Calculated properties

* cleavage of the Al–N bond by HCl in water for the Al(NH$_{2}$)$_{2}$(NH$_{3}$)-NHAl(NH$_{2}$)$_{2}$(NH$_{3}$) cluster model of AlN, direct reaction with 1 M pre-associated etchant without forming an adduct, 3 extra explicit solvent waters: ωB97M-V/C-PCM//B3LYP-D4 (remark: this method missed its lab check; includes the metal's uptake of water; the metal may hold too few waters; forms with a further bridge, which can be much lower, were left out) ΔG$_{RC}$ relative to isolated reactants (T = 25 °C) -309.7 kJ/mol, Gibbs energy at 25 °C of the activated complex (forming Al···Cl, breaking Al···N) minus that of the isolated reactants -203.9 kJ/mol, ΔG$_{PC}$ relative to isolated reactants (T = 25 °C) -268.0 kJ/mol
* aqueous-phase scission of the silicon–germanium bond in SiH$_{2}$(GeH$_{3}$)-GeH$_{3}$ (a molecular model for SiGe) by the F⁻ ion, 2 additional explicit water molecules, 1 M etchant, associative mechanism: ωB97M-V/C-PCM//B3LYP-D4 (remark: this method missed its lab check) ΔG$_{RC}$ relative to isolated reactants (T = 25 °C) 42.2 kJ/mol, relative Gibbs energy of TS1 (Si-F formation, 25 °C, separated reactants taken as zero) 49.8 kJ/mol, Gibbs free energy of the first intermediate (adduct) relative to the separated reactants at 25 °C 25.3 kJ/mol, ΔG(IM2) relative to isolated reactants (bond cleaved, new group on central atom, T = 25 °C) 41.1 kJ/mol, Gibbs energy at 25 °C of the third reaction intermediate (bond broken, new group bonded to the center) minus that of the separated reactants 40.8 kJ/mol, Gibbs free energy of the fourth transition state (H transfer) relative to the separated reactants at 25 °C 54.8 kJ/mol
* the aqueous oxidation of the Si-C bond of Si(OH)F2-CH3 (a cluster model of a low-k organosilicate) by HO2⁻, 3 further explicit waters, etchant at 1 mol/L, multistep oxidation: ωB97M-V/C-PCM//B3LYP-D4 (remark: this method missed its lab check) ΔG$_{RC}$ relative to isolated reactants (T = 25 °C) -27.4 kJ/mol, relative Gibbs energy of TS1 (Si-O formation, 25 °C, separated reactants taken as zero) 19.7 kJ/mol, ΔG(INT) vs. separated reactants (adduct, 25 °C) -17.6 kJ/mol, ΔG$_{PC}$ relative to isolated reactants (T = 25 °C) -369.4 kJ/mol
* aqueous-phase oxidation of Zn(OH)(H$_{2}$O)$_{2}$-SeH (a model cluster for ZnSe) with H$_{2}$O$_{2}$ at the Zn-Se bond, 3 additional explicit water molecules, 1 M etchant, stepwise oxidation: ωB97M-V/SMD//B3LYP-D4 (remark: this method missed its lab check; includes the metal's uptake of water; the metal may hold too few waters) ΔG$_{RC}$ relative to isolated reactants (T = 25 °C) -4.4 kJ/mol, relative Gibbs energy of TS1 (Zn-O formation, 25 °C, separated reactants taken as zero) 35.7 kJ/mol, G(intermediate) − G(separated reactants) at 25 °C (bond intact, new non-aqua ligand on the metal) -3.3 kJ/mol, ΔG$_{PC}$ relative to isolated reactants (T = 25 °C) -160.8 kJ/mol
* the aqueous cleavage of the Ta-N bond of TaO(OH)2-NHTaO(OH)2 (a cluster model of the oxidised surface of a nitride of Ta) by HF with H3O⁺, 3 further explicit waters, etchant at 1 mol/L, its parts already together, a path on which the metal first binds the new group: ωB97M-V/C-PCM//B3LYP-D4 (remark: this method missed its lab check; includes the metal's uptake of water; the metal may hold too few waters; forms with a further bridge, which can be much lower, were left out) ΔG$_{RC}$ relative to isolated reactants (T = 25 °C) -182.2 kJ/mol, free energy of the second transition state (Ta–N bond breaking) relative to the isolated reactants at 25 °C -165.1 kJ/mol, ΔG$_{PC}$ relative to isolated reactants (T = 25 °C) -303.6 kJ/mol
* germanium–germanium bond cleavage of Ge(GeH$_{3}$)$_{3}$–GeH$_{3}$ by acid hydrolysis with H$_{3}$O⁺ in water, modelling germanium, 3 additional explicit water molecules, 1 M etchant, direct pathway without adduct formation: ωB97M-V/C-PCM//B3LYP-D4 (remark: this method missed its lab check) ΔG$_{RC}$ relative to isolated reactants (T = 25 °C) 60.0 kJ/mol, activation free energy with respect to the isolated reactants at 25 °C (Ge–Ge scission with Ge–O formation and 2 H transfers) 225.8 kJ/mol, ΔG$_{PC}$ relative to isolated reactants (T = 25 °C) 78.9 kJ/mol
* reaction of H$_{2}$F$_{3}$⁻ with the cyclic Si(OH)$_{2}$O(SiH$_{2}$O)$_{2}$ cluster in water (strained SiO$_{2}$ model, breaking the Si–O bond of Si(OH)$_{2}$-O), 3 additional explicit water molecules, 1 M etchant, associative mechanism: ωB97M-V/SMD//B3LYP-D4 (remark: this method missed its lab check) ΔG$_{RC}$ relative to isolated reactants (T = 25 °C) 9.7 kJ/mol, ΔG‡(TS1) vs. separated reactants (Si–F formation + H transfer, 25 °C) 52.7 kJ/mol, ΔG(INT) vs. separated reactants (adduct, 25 °C) 24.3 kJ/mol, Gibbs free energy of TS2 (Si–O bond cleavage with H transfer) relative to the separated reactants at 25 °C 37.4 kJ/mol, ΔG$_{PC}$ relative to isolated reactants (T = 25 °C) -1.1 kJ/mol
* water-induced Ge–O bond scission in the SiGe-oxide model cluster Ge(OH)F$_{2}$-OSiH$_{3}$ in aqueous media, associative mechanism, in pure water, 3 extra water molecules treated explicitly: ωB97M-V/SMD//B3LYP-D4 (remark: this method missed its lab check) ΔG$_{RC}$ relative to isolated reactants (T = 25 °C) 17.4 kJ/mol, Gibbs free energy of the first intermediate (adduct) relative to the separated reactants at 25 °C -12.8 kJ/mol, relative free energy of TS2 at 25 °C (Ge-O bond formation, separated reactants taken as zero) 2.4 kJ/mol, G$_{rel}$ of intermediate 2 (adduct, 25 °C, reference: reactants at infinite separation) -8.1 kJ/mol, G$_{rel}$ of the 3rd intermediate (adduct, T = 25 °C, zero at isolated reactants) 13.0 kJ/mol, free energy of the adduct INT4 relative to the isolated reactants at 25 °C 6.0 kJ/mol